DFT results

Formula, Symmetry, Case, Theory, Energy of formation [eV]
InGaO3, R3c, "In(Ga)⁰, 40-atom cell, from the pure elements", PBE, 0.86